Simulation summary

With HSE06, we obtain for a Be_Y center in cubic yttrium sesquioxide (Ia-3, no. 206) (8a site at (0, 0, 0)) a (3+/2+) triple donor level above the valence band of 0.98 eV, a (3+/2+) triple donor level below the conduction band of 4.68 eV, a (0/1-) acceptor level above the valence band of 1.18 eV and a (0/1-) acceptor level below the conduction band of 4.48 eV.
With r2SCAN with HSE06 band edges, we obtain for a H_i center in Cu2O2Sr (I4_1/amd, no. 141) a (1+/0) donor level above the valence band of 1.83 eV, a (1+/0) donor level below the conduction band of 1.36 eV, a (0/1-) acceptor level above the valence band of 2.15 eV and a (0/1-) acceptor level below the conduction band of 1.04 eV.
Calculations on interstitial Ta in AlTaO4 (Pbcn) with DD-RSH-CAM (remark: further charges may be stable) yield a (5+/3+) transition level above the valence band of 4.47 eV, a (5+/3+) transition level below the conduction band of 1.70 eV, a (3+/1+) transition level above the valence band of 4.60 eV, a (3+/1+) transition level below the conduction band of 1.57 eV, a (1+/0) donor level above the valence band of 4.74 eV and a (1+/0) donor level below the conduction band of 1.43 eV.
With HSE06, we obtain for a V_Ga center in CuGaLa2Se5 (Cmc2_1, no. 36) a (1-/3-) transition level above the valence band of 0.99 eV and a (1-/3-) transition level below the conduction band of 0.41 eV.
With r2SCAN+rVV10 with HSE06 band edges, we obtain for a C_P center in AsP (C2/m, no. 12) (remark: further charges may be stable) a (1+/1-) transition level above the valence band of 0.21 eV and a (1+/1-) transition level below the conduction band of 0.06 eV.
Calculations on a V_S center in Bi2In4S9 (P-3c1, no. 165) (12g (0.03, 0.38, 0.92)) with HSE06 yield a (2+/0) transition level above the valence band of 1.39 eV, a (2+/0) transition level below the conduction band of 0.56 eV, a (0/2-) transition level above the valence band of 1.57 eV and a (0/2-) transition level below the conduction band of 0.38 eV.
Calculations on Sn on Ga's site in MgGa2SiAs4 (I-42m) with HSE06 yield a (1+/0) donor level above the valence band of 1.54 eV and a (1+/0) donor level below the conduction band of 0.01 eV.
Calculations on a nearest-neighbor Nb_Hf–Sc_Hf pair in m-hafnium(IV) oxide with PBE0 yield a (1+/0) donor level above the valence band of 0.74 eV, a (0/1-) acceptor level above the valence band of 4.38 eV and a (1-/2-) double acceptor level above the valence band of 5.12 eV.
Calculations on a F_O center in InO6RhSr3 (R-3c, no. 167) with HSE06 (remark: further charges may be stable) yield a (1+/0) donor level above the valence band of 2.20 eV, a (1+/0) donor level below the conduction band of 1.12 eV, a (0/1-) acceptor level above the valence band of 2.95 eV and a (0/1-) acceptor level below the conduction band of 0.36 eV.
With DD-RSH-CAM, we obtain for Ba on Sr's site in BaSrO2 (R-3m) a (2+/1+) double donor level above the valence band of 0.56 eV, a (2+/1+) double donor level below the conduction band of 4.82 eV, a (1+/0) donor level above the valence band of 1.22 eV and a (1+/0) donor level below the conduction band of 4.16 eV.
Calculations on interstitial Ti in Ca2TiO4 (Pnma) with HSE06 (remark: further charges may be stable) yield a (4+/3+) transition level above the valence band of 2.16 eV, a (4+/3+) transition level below the conduction band of 3.67 eV, a (3+/2+) triple donor level above the valence band of 3.46 eV, a (3+/2+) triple donor level below the conduction band of 2.37 eV, a (2+/1+) double donor level above the valence band of 4.26 eV and a (2+/1+) double donor level below the conduction band of 1.57 eV.
Calculations on an As_Te center in AgAl3As2Te2 (P-4m2, no. 115) with r2SCAN+rVV10 with HSE06 band edges yield a (0/1-) acceptor level above the valence band of 0.86 eV and a (0/1-) acceptor level below the conduction band of 0.67 eV.
With r2SCAN+rVV10 with HSE06 band edges, we obtain for interstitial Se in NaDySe2 (R-3m) (remark: further charges may be stable; 4f levels left out) a (2+/0) transition level above the valence band of 0.32 eV, a (2+/0) transition level below the conduction band of 2.30 eV, a (0/2-) transition level above the valence band of 2.54 eV and a (0/2-) transition level below the conduction band of 0.07 eV.
With r2SCAN with HSE06 band edges, we obtain for a Sn_i center in La2S5Sn (Pbam, no. 55) (remark: further charges may be stable) a (2+/1+) double donor level above the valence band of 0.57 eV, a (2+/1+) double donor level below the conduction band of 0.02 eV, a (1+/0) donor level above the valence band of 0.59 eV and a (1+/0) donor level below the conduction band of 0.01 eV.
With HSE06, we obtain for interstitial Sb in tetradymite-type Sb2Te2Se (R-3m) (remark: further charges may be stable) a (3+/2+) triple donor level above the valence band of 0.35 eV, a (3+/2+) triple donor level below the conduction band of 0.00 eV, a (2+/1+) double donor level above the valence band of 0.35 eV, a (2+/1+) double donor level below the conduction band of 0.00 eV, a (1+/0) donor level above the valence band of 0.35 eV and a (1+/0) donor level below the conduction band of 0.00 eV.
With HSE06, we obtain for a nearest-neighbor V_Ge–H_i pair in zinc blende GeSi (ordered alloy) (remark: v_Ge–H_i(-2) can rearrange into a lower defect; v_Ge–H_i(-3) can rearrange into a lower defect; at or just beyond a band edge in HSE06) a (2-/3-) triple acceptor level above the valence band of 1.18 eV and a (2-/3-) triple acceptor level below the conduction band of -0.08 eV.